Q: What does GGA-PBEsol give for ordered Hf0.5Zr0.5CO4 (space group I-4m2, no. 119)?
A: The volume is 9 Å³ per atom.